Calculated properties

Task: estimate the vdW-DF2 result for Al3B5N5P3 [P3m1].
Answer: calculated energy gap 0.00 eV